When TaNbCr4 in I-4m2, tetragonal is calculated with RPA@r²SCAN, the E_mix (ref. TaCr2 and NbCr2, both Fd-3m) is -0.041 meV per atom.